Crystal  Symmetry  System  Theory  Heat-carrier mean free path (median) [nm]  Median phonon group velocity (heat-carrying modes) [km/s]  Median relaxation time τ of the heat carriers [ps]
HoCrTeO6  P-31c  at 300 K  r2SCAN+U  59  3.0  18
orthorhombic Sr3TaP3O  Pnma, no. 62  at 300 kelvin  r2SCAN+rVV10  55  2.2  20
Nb3Te  Pm-3n  at 600 K  r2SCAN  15  2.2  7.5
monoclinic VAs2O7  P21, no. 4  at 300 kelvin  r2SCAN+U  21  2.5  6.9